| compound | space group | case | functional | remark | CBM effective mass [m_0] |
|---|---|---|---|---|---|
| Sn₂HfBaO₇ | C2, no. 5 | - | SG4 | - | 0.39 |
| Zn₂SiF₈ | C2/m, no. 12 | - | HLE17 | - | 0.60 |
| GaZn₂NO₂ | Cmc2₁, no. 36 | - | DFT (LDA) | - | 0.15 |
| ordered Cd₀.₂₅Zn₀.₇₅Te | Pmm2, no. 25 | - | mTASK | - | 0.14 |
| AcLi₃AsP | C2/m, no. 12 | - | r²SCAN+D3(BJ)-ATM | doubtful | 0.33 |
| Ga₂SeS₄ | I4/m, no. 87 | - | DFT-PBEsol | - | 0.27 |
| TeS₂ (tellurium disulfide) | C2, no. 5 | two-dimensional crystal, 4-layer slab | r²SCAN+D3(BJ) | - | 0.78 |
| Pt₂SSe₂Te | P2₁, no. 4 | - | rev-vdW-DF2 | - | 0.61 |
| CdZn₅B₂P₂O₁₄ | P1, no. 1 | - | DFT-r2SCAN | - | 0.45 |
| Zn₂Hg₂S₃Se | Cm, no. 8 | - | DFT-PBEsol | - | 0.06 |
| Ge₄SSe₂Te | Pm, no. 6 | - | r²SCAN+rVV10+SOC | - | 0.25 |
| GeSnSeTe | Cm, no. 8 | - | DFT-PBEsol | doubtful: the gap is so narrow that the bands may be inverted | 0.11 |
| normal spinel manganese gallate | - | - | DFT-HSE06 | not the ground state | 0.28 |
| Li2PbGeS3Se | Cm | - | EV93 | - | 0.44 |
| Zn₂SrK₂S₄ | C2/m, no. 12 | - | DFT-PBEsol | - | 0.28 |
| CuRb₅Sb₂ | R3̄m, no. 166 | - | DFT-r2SCAN | - | 0.21 |